Calculated properties

## TaCO4 (C2/m, monoclinic)
r2SCAN+rVV10 results
density: 6.64 g/cm³
energy above competing phases: 140 meV/atom
cohesive energy: 6.78 eV/atom

## ZrSn2O6 (P21/c, monoclinic)
r2SCAN+rVV10 results
formation energy: -2.54 eV/atom

## IrAsS3 (P21, monoclinic)
r2SCAN+rVV10 results
density: 6.03 g/cm³
energy above competing phases: 38 meV/atom
cohesive energy: 4.37 eV/atom

## caesium telluride (P63/mmc, hexagonal)
r2SCAN+rVV10 results
net magnetic moment: 0.00 μB/atom

## Al2SnO5 (P-1, triclinic)
r2SCAN+rVV10 results
density: 4.89 g/cm³
energy above competing phases: 96 meV/atom
cohesive energy: 5.89 eV/atom

## triphosphorus pentanitride (P21/c, monoclinic)
HSE06 results
calculated least direct gap: 4.47 eV

## cubic perovskite barium ruthenate (Pm-3m, cubic)
r²SCAN results
formation energy: -2.02 eV/atom

## AuSb4P5 (P2/m, monoclinic)
r2SCAN+rVV10 results
formation energy: 0.12 eV/atom

## Cu2Ta2Se5 (Cmcm, orthorhombic)
r2SCAN+rVV10 results
density: 8.11 g/cm³
energy above competing phases: 145 meV/atom
cohesive energy: 4.85 eV/atom
states at Fermi level: 0.47 per eV per atom

## LaSi3As5 (P-1)
r2SCAN+rVV10 results
formation energy: -0.41 eV/atom

## silver orthovanadate (P212121, orthorhombic)
r²SCAN results
density: 6.21 g/cm³
energy above competing phases: 28 meV/atom
cohesive energy: 4.32 eV/atom

## FeVS2 (C2/c)
r2SCAN+rVV10 results
bulk modulus: 99 GPa

## YMn2IrPd2 (Pmmm, orthorhombic)
r²SCAN results
net magnetic moment: 0.04 μB/atom

## InPaO4 (P4122)
r²SCAN results
volume: 12.7 Å³/atom

## GaTaO4 (I41/a)
PBEsol results
formation energy: -2.49 eV/atom

## HgZn2Se2I2 (Fmm2, orthorhombic)
r²SCAN results
density: 5.71 g/cm³
cohesive energy: 2.15 eV/atom